- B4NP3 (Cm): LDA Vickers hardness (empirical model) 25.50 GPa, isotropic aggregate V_P 11.60 km/s, speed of sound (shear waves, polycrystal) 7.323 km/s, elastic Debye temperature θ_D 1117 K
- Al2Ga3InN6 (P-4m2), Cd on the In site, site fraction 1/4: PBEsol (remark: doubtful) M_tot per cell 0.335 μB, largest atomic spin magnetic moment 0.057 μB